Computed values

amorphous phase of In-Ga-Zn-O with 2:2:1 cation stoichiometry, In atom (bonded to 7 O at 2.11 to 2.47 Å), non-defective cell, melt-quench realization 2; r2SCAN with semicore states (remark: such values missed their lab check, which had only other elements; a learned potential made the glass); ¹¹⁵In NQCC (C_Q) 228 MHz
IrAl (Pm$\bar{3}$m), freestanding (100) thin film (t = 0.75 nm), 5 atomic layers, Al-terminated on both sides, T = 300 K, transport along [011]; r2SCAN meta-GGA (remark: not checked against measurements; magnetic here, unlike the bulk, perhaps spuriously); ballistic-limit G/W (chemical potential shift Δμ = -0.2 eV) 4.48 G₀/nm; ballistic-limit G/W (chemical potential shift Δμ = -0.1 eV) 4.19 G₀/nm; ballistic-limit G/W (chemical potential shift Δμ = +0.1 eV) 4.06 G₀/nm; ballistic-limit G/W (chemical potential shift Δμ = +0.2 eV) 4.40 G₀/nm
amorphous phase of In-Ga-Zn-O with 1:1:2 cation stoichiometry, O atom (bonded to 1 Ga and 3 Zn at 1.89 to 2.07 Å), non-defective cell, melt-quench realization 1; HSE06 on r2SCAN geometries (remark: such values missed their lab check; a learned potential made the glass); ¹⁷O quadrupole coupling C_Q (eQV_zz/h) -3.19 MHz
wurtzite AlN containing 16.7 at.% indium relative to total cations, (0001) film with ε$_{xx}$ = ε$_{yy}$ = 0% in the film plane, one Al$_{40}$In$_8$N$_{48}$ SQS supercell, all dipoles reversed together via the layered hexagonal structure; GGA-PBEsol (remark: not checked against measurements); ferroelectric switching barrier 474.0 meV per formula unit; energy offset of the reversed-polarization state from the starting state, without dopant migration 0.2 meV per formula unit; switched charge density along c divided by two (P$_s$) 129.9 μC/cm²
gas-phase reaction Al(MeCp)I2 → AlI2 + MeCp; ωB97M-V//PBE0-D3(BJ) (remark: not checked against measurements); enthalpy of reaction at 298 K 326.8 kJ/mol
the aqueous cleavage of the Si-Si bond of Si(GeH3)(SiH3)(OH)-SiH3 (a cluster model of SiGe) by HF, 3 further explicit waters, etchant at 1 mol/L, associative path; ωB97M-V/C-PCM//B3LYP-D4 (remark: this method missed its lab check; the change with temperature is unreliable); log10 of the reaction rate per bond in 1/s from the Eyring equation at 80 °C with 1 M etchant -4.1
hydroxylated α-Al$_2$O$_3$(0001) (15.3 bridging OH/nm²), band of the C-C stretch of CH bonded to two C (mixed with the antisymmetric deformation of CH3 bonded to C; the lower in wavenumber of 2 such; one mode per cell) at the reacting site after the step O-H* + Hf(MeCp)2Me(OMe) → O-Hf(MeCp)2(OMe)* + CH4, 1.4 nm² supercell; rev-vdW-DF2 (remark: such values missed their lab check in r2SCAN+rVV10; the product may have lower forms); harmonic vibrational frequency 1414 cm⁻¹
aqueous-phase reaction of HF and CH3COOH with the silicon cluster model SiH(SiH$_3$)$_2$-SiH$_3$ that breaks the Si–Si bond, extra explicit H2O: 3, etchant: 1 mol/L, preassociated, mechanism: associative; ωB97M-V/C-PCM//B3LYP-D4 (remark: this method missed its lab check; the change with temperature is unreliable); log₁₀(k$_{TST}$/s⁻¹) per bond (80 °C, [preassociated etchant] = 1 M) -8.7
indium gallium zinc oxide (InGaZnO$_4$) (P2/m), N interstitial, no cation disorder, net spin moment per supercell 0 μB in charge state +3 and 1 μB in charge state +2; HISS (remark: an unsure charge correction; such values missed their lab check); vertical transition energy for radiative electron capture, initial charge state +3 1.05 eV; vertical optical ionization energy, hole to the valence band, initial charge state +3 2.99 eV
glassy ZrO$_2$, reaction Zr-O + H2O → Zr-OH + H-O of one molecule with one Zr-O bond, one representative bond, d(Zr–O) = 2.02 Å, forming ∠Zr–O–Zr = 107° and 145°, attacked Zr bound to 7 O, leaving O to 3 Zr; r2SCAN+rVV10 (remark: a learned potential made the glass; other bonds change too); ZPE correction to the energy of the reactant complex (relative to the isolated molecule and pristine glass) 0.07 eV
palladium (Pd) (Fm$\bar{3}$m), fully relaxed (111)[11$\bar{2}$] shear deformation; r2SCAN meta-GGA (remark: a lower, probably false magnetic state was set aside); energy increase ΔE relative to the unsheared crystal at 1.4% shear strain 0.2 meV per atom; energy increase ΔE relative to the unsheared crystal at 3.5% shear strain 1.4 meV per atom; energy increase ΔE relative to the unsheared crystal at 5.2% shear strain 2.9 meV per atom; energy increase ΔE relative to the unsheared crystal at 7% shear strain 4.6 meV per atom; energy increase ΔE relative to the unsheared crystal at 10.5% shear strain 8.4 meV per atom; energy increase ΔE relative to the unsheared crystal at 14% shear strain 12.8 meV per atom
anatase TiO2, (112) film at +0.5% biaxial strain, space group C2/c, the ideal anatase cell's axes a ≤ b; GGA-PBEsol (remark: the same calculation in PBEsol on the r2SCAN+rVV10 structure missed its lab check); optical dielectric constant ε$_{opt}$ (E ∥ a) 6.86; high-frequency dielectric constant along b 6.86; electronic (ion-clamped) permittivity along c 6.29
surface reaction Rh(C$_2$H$_5$)F_ads → Rh(C$_2$H$_5$)_ads + F_ads on RhAl(110), Al/Rh termination; optB88-vdW//rev-vdW-DF2 (remark: this method puts whole depositions too far uphill); energy change of the surface reaction, each species adsorbed on its own -0.31 eV
wurtzite AlN with Sr on 4.17% of the cation sites and Ge on 4.17% of the cation sites, stress-free, one quasi-random Al44Sr2Ge2N48 cell; HSE06 hybrid DFT (remark: this method missed its lab check); calculated electronic band gap (counting any defect levels) 4.48 eV
cubic gallium monophosphide, H interstitial, charge 0, spin 1/2, about C3v symmetry, nucleus: P with 4 Ga at 2.36 to 2.37 Å, 2.37 Å from the atom with the most spin, mean of 3 alike; HSE06 hybrid DFT (remark: this charge is never the stable one); net spin within the atom's Voronoi cell 0.041 electrons; s-orbital spin population in the atom's PAW sphere 0.004 electrons; atomic p spin population ρ$_p$ (PAW sphere) 0.016 electrons; atomic d spin population ρ$_d$ (PAW sphere) 0.002 electrons
Cu (111), bare, SiH2I2 adsorbed on a full inhibitor layer of butanethiol (bound by BuSH → C4H9S* + ½ H2; 6.1 per nm²), less one molecule per cell,, 1.48 nm² surface unit cell; r2SCAN+rVV10 (remark: not checked against measurements); non-dissociative adsorption energy (negative if bound) -0.85 eV
amorphous In-Ga-Zn oxide (In:Ga:Zn = 2:1:3), O atom (bonded to 2 In and 2 Zn; 3.99 Å from the defect) at an O vacancy holding one H (charge +1; as H on metal; the missing O was bonded to 2 In, 1 Ga and 1 Zn; nearest metals In at 2.1 Å, In at 2.3 Å, Ga at 2.3 Å, Zn at 3.0 Å and Zn at 3.4 Å); r2SCAN meta-GGA (remark: such values missed their lab check; a learned potential made the glass); ¹⁷O quadrupole coupling C_Q (eQV_zz/h) 3.25 MHz; quadrupolar asymmetry parameter η$_Q$ 0.57
alpha-Ga2O3 (R-3c), P on O's site, charge -1, no free-carrier scattering, 1e20 defects/cm³, averaged over directions; PBEsol (partly with r2SCAN force constants) + T-matrix and Boltzmann transport (remark: the same calculation in r2SCAN missed its lab check on dopants that give free carriers; the defect's scattering is probably a little low); lattice thermal conductivity at room temperature with a boundary scattering length of 20 nm 4.90 W/m-K; lattice thermal conductivity at room temperature with a boundary scattering length of 100 nm 7.06 W/m-K; lattice thermal conductivity at room temperature with a boundary scattering length of 1000 nm 10.1 W/m-K
Ru2Al3 (I4/mmm), O migration by the interstitial mechanism, in the fastest direction, within the (001) plane, under 1 bar of O2, as if the solution stayed dilute and no compound formed; r2SCAN+rVV10 + harmonic transition-state theory on rescaled r2SCAN geometries and vibrations (remark: not checked against measurements; beyond the dilute limit, so only a formal value); base-10 logarithm of the permeability in atoms per meter per second at 100 °C 30.2; base-10 logarithm of the permeability in atoms per meter per second at 400 °C 24.7; base-10 logarithm of the permeability in atoms per meter per second at 800 °C 22.2
zirconium-doped wurtzite AlN (6.25% of the cation sites) with 2.08% compensating cation vacancies, (0001) layer biaxially strained by -1%, one Al$_{44}$Zr$_3$N$_{48}$ quasirandom cell, no configurational averaging; DFT-LDA (remark: the same calculation in r2SCAN+rVV10 missed its lab check); ε$_{xx}$^∞ (x ⊥ c) 4.73; electronic contribution-only relative permittivity ε$_∞$,33, 3 ∥ c 5.00
SrAg (Pnma), r2SCAN-optimized geometry with lattice parameters b < c < a; HSE06 hybrid DFT; ⟨v$_F$⟩ 6.15 ×10⁵ m/s
initial complex formed between IrF$_6$ and SiCl$_2$ in the gas phase en route to the insertion product Ir(SiCl$_2$F)F$_5$, total spin 3/2; PBE0-D3(BJ)//ωB97X-D3(BJ) (remark: not checked against measurements; strong spin-orbit coupling is left out); 298 K enthalpy referenced to the isolated reactants -212.6 kJ/mol
LuCuSn (P6$_3$mc), r²SCAN geometry; r2SCAN+SOC + Boltzmann transport with a constant mean free path (remark: the same calculation in r2SCAN missed its lab check; the mean Hall coefficient's sign depends on the scattering that is assumed; so anisotropic that a polycrystal's value can lie far from the mean); ordinary Hall effect (OHE) coefficient in a weak a-axis magnetic field at 295 K (negative for electrons) -18.1 ×10⁻¹⁰ m³/C; low-field ordinary R$_H$ (295 K, H ∥ c) -0.070 ×10⁻¹⁰ m³/C; orientationally averaged weak-field ordinary Hall coefficient at 295 K -12.1 ×10⁻¹⁰ m³/C
subsurface interstitial F under the Al-terminated γ-TiAl(110) surface, indices of the four-atom cell, 1.5 F atoms/nm², most stable site 2.15 to 5 Å deep; rev-vdW-DF2; lowest of the three vibrational frequencies of F (host atoms fixed) 294 cm⁻¹; second lowest of the three F normal-mode frequencies in a rigid host 330 cm⁻¹; highest of three vibrational eigenfrequencies with only the F atom free to move 403 cm⁻¹
amorphous oxide of In and Zn in the atomic ratio 1:1, O atom (bonded to 2 In and 2 Zn; 3.07 Å from the defect) at interstitial H (charge -1; as H on metal; nearest metals Zn at 1.6 Å, In at 2.1 Å, In at 2.3 Å, Zn at 2.6 Å and Zn at 3.1 Å); LAK on r2SCAN geometries (remark: such values missed their lab check; a learned potential made the glass; usually not the lowest form at this charge; includes a lasting rearrangement of the glass); ¹⁷O quadrupole coupling C_Q (eQV_zz/h) 4.12 MHz
CF$_3$⁻ + CN channel of dissociative attachment to CF$_3$CN in the gas phase, parent molecule: trifluoroacetonitrile; r2SCAN-D4//ωB97X-D3(BJ) (remark: not checked against measurements); thermodynamic energy threshold E$_{thr}$ at 0 K 3.12 eV
polar Pca2₁ ZrO$_2$ containing Al on 6.25% of cation sites together with compensating O-site vacancies on 1.56% of O sites, σ = 0, Zr$_{30}$Al$_2$O$_{63}$ SQS (one configuration), monodomain, direction 1 = longest axis, direction 3 = +P defined from the fluorite structure; DFT-LDA (remark: not checked against measurements); elastic stiffness constant C$_{11}$ 342 GPa; elastic stiffness constant C$_{22}$ 386 GPa; elastic stiffness constant C$_{33}$ 389 GPa; elastic stiffness constant C$_{23}$ 133 GPa; elastic stiffness constant C$_{13}$ 112 GPa; elastic stiffness constant C$_{12}$ 140 GPa
ordered Hf$_{0.5}$Zr$_{0.5}$O$_2$ (P2$_1$), In at the Hf position, atomically ordered alloy; HSE06 hybrid DFT (remark: the host's gap may be too narrow; not checked against measurements); (1+/1-) CTL above the VBM 0.99 eV; (1+/1-) CTL below the CBM 4.75 eV
the aqueous equilibrium [Ru(H2O)6]²⁺ + C3H4N2 ⇌ [Ru(C3H4N2)(H2O)5]²⁺ + H2O, ligand, in any protonation state: pyrazole; r2SCAN-D4/SMD//B3LYP-D4 with 12 explicit outer waters (remark: the same calculation in ωB97M-V/SMD missed its lab check; the method's mean absolute error on like measurements is 1.9 log units; a structure keeps a stray imaginary mode); common logarithm of the equilibrium binding constant at 25 °C 11.5
Ru(0001), with a quarter layer of O in hcp hollows (2×2), surface Ru atom (bonded to 9 Ru, and to Br of the adsorbate; 1.2 Å below the adsorbate-free surface's top heavy atom; one of 4 alike) beside reacted SiBr4 (split into Br2Si (on O and Ru) and 2 × Br (on Ru)), coverage 0.99 per nm²; PBEsol ΔSCF on r2SCAN+rVV10 geometries (remark: its lab check passed, but had no case like this; other products may be lower); ruthenium 3d5/2 electron binding energy below the Fermi level after calibration against a single experimental peak 279.66 eV; E$_B$(Ru 3d5/2) − E$_B$(substrate Ru 3d5/2) -0.33 eV
Ge (Fd-3m), ordered alloy with Sn on 1 of 2 Ge sites, neutral GeSn cell of symmetry F-43m, in shear on (111) along [11-2], other stresses relaxed; r2SCAN meta-GGA; d(Ge–Sn) of the most stretched bond at shear strain γ = 0% 2.656 Å; d(Ge–Sn) of the most stretched bond at shear strain γ = 1.4% 2.659 Å; d(Ge–Sn) of the most stretched bond at shear strain γ = 3.5% 2.664 Å; d(Ge–Sn) of the most stretched bond at shear strain γ = 7% 2.672 Å; d(Ge–Sn) of the most stretched bond at shear strain γ = 10.5% 2.680 Å; d(Ge–Sn) of the most stretched bond at shear strain γ = 14% 2.688 Å
β-trisilicon tetranitride, Se at the N position, N site type: 3 × Si at mean 1.74 Å, spin polarization 0 μB at q = +1 and 1 μB at q = 0, metastable minimum used for q = 0; HISS (remark: one charge is never the lowest (negative U); from an extrapolated curve; such values missed their lab check); structural relaxation energy of the q = 0 state from the atomic positions of the q = +1 state 1.45 eV; Huang–Rhys factor for lattice relaxation after the charge-state change +1 → 0, evaluated in charge state 0 23